First-principles data

At the r2SCAN level, the Pd5Tl3(30-1) surface (space group C2/c, No. 15) shows a WF of 4.4 eV. According to r2SCAN, the (10-11) surface of InTi4N3 (space group P63/mmc) has a specific surface energy of 1.9 J/m2. At the r2SCAN level, KTlAl2As4S10 (space group P1, No. 1) shows a G of 11 GPa and a Young's modulus E of 28 GPa. According to r2SCAN+rVV10, Cs4Ag2VAsTe8 (space group P-1, No. 2) has a K_0 of 14 GPa. According to HSEsol, NiAs-type MgS (space group P63/mmc, No. 194) has a net spin moment of 0.0 μB/atom. At the r2SCAN+rVV10 level, the (10-14) surface of Sc5ZrN4 (space group P-3m1) shows a WF of 2.9 eV. According to r2SCAN, a neutral Se vacancy in Pd2USe4 (space group I41/a) (Se-rich) has an E_f of 2.5 eV. According to r2SCAN, Pd4Hg3Cd (space group I4/mmm, No. 139) has a G of 38 GPa and a Young's modulus E of 105 GPa. At the r2SCAN level, Ti3Au2C2 (space group R-3m) shows a fully quasi-harmonic mean linear thermal expansivity at room temperature computed with r2SCAN of 10.9 10⁻⁶/K, a percentage of the positive CTE contribution offset by negative-Grüneisen modes at room temperature (r2SCAN) of 0.00 %, a lowest linear thermal expansion coefficient in any direction at room temperature (r2SCAN) of 8.8 10⁻⁶/K and a highest linear thermal expansivity over all directions at room temperature from r2SCAN of 12.4 10⁻⁶/K. At the HSE06 level, Na2CuN (space group P-3m1, No. 164) shows a computed smallest direct gap of 1.15 eV. According to r2SCAN+rVV10, the tetragonal BaZn2As2(103) surface has a VBM depth below vacuum of 3.9 eV. According to r2SCAN, K3PtO4 (space group I4/mmm, No. 139) has a volume of 18 Å³ per atom. According to r2SCAN, MgZr (space group P4/nmm, No. 129) has a G of 35 GPa and a Young's modulus E of 88 GPa. At the r2SCAN level, Sc15VRu8OsPt7 (space group Cm, No. 8) shows a Young's modulus E of 185 GPa. At the r2SCAN+rVV10 level, the Cs12(HF)(SH)6(SeH)4Te(120) surface (space group Pm, No. 6) shows a specific surface energy of 0.3 J/m2. At the DD-r2SCANH level, CaMg2N2 (space group P-3m1, No. 164) shows a minimum direct energy gap less the fundamental gap with the dielectric-dependent hybrid DD-r²SCANH of 0.00 eV.